DFT results

Calculations on tetragonal Sr2YAgF8 in I4/mmm with PET-MAD-S 1.6+D3(BJ) (machine-learned potential) yield a bulk modulus B0 of 81 GPa. Calculations on monoclinic In2Ga2N3As in Cm with r²SCAN yield a mean nearest-neighbour (NN) distance of gallium for a coordination number of 3 of 2.011 Å. Calculations on triclinic Ga4In2N2SbAs3 in P1 with vdW-DF3-opt2 (remark: doubtful: it includes the strain energy of another functional's geometry) yield an enthalpy of formation of -0.16 eV atom⁻¹. Calculations on cubic Gd3GaO in Pm-3m with HSE12s (remark: not the ground state) yield a V/N of 21.9 Å³ per atom.